Computed values

[SevenNet-0 (machine-learned potential)] PZT 50/50 (P4/mmm, #123), at 3 GPa: volume per atom = 13.6 A^3/atom
[r2SCAN+D3(BJ)] TiSSe (R3m, #160): volume per atom = 20.7 A^3/atom
[r2SCAN+rVV10] Co4GeSi3 (P21), +3.6% uniaxial strain along [010]: density of states within about 0.4 eV of the Fermi energy = 0.465 states/eV per atom
[PBE+D3(BJ)] BiVAs2Cl2 (P-6m2, #187): magnetic moment per atom = 0.15 μ_B/atom